First-principles data

HSEsol predicts that Bi3SbSeTe5 in Pm (+0.5% biaxial strain in the (001) plane) has a calculated lowest direct bandgap of 0.488 eV.